First-principles data

When NaV11S2 (space group P4/mmm) is calculated with r²SCAN, the density is 5.49 g/cm³, the energy above competing phases is 78 meV/atom, the cohesive energy is 4.51 eV/atom and the states at Fermi level is 0.95 per eV per atom.
When Ni3SnGe (space group Pnma) is calculated with r²SCAN, the density is 8.87 g/cm³, the energy above competing phases is 7 meV/atom, the cohesive energy is 4.46 eV/atom and the states at Fermi level is 0.58 per eV per atom.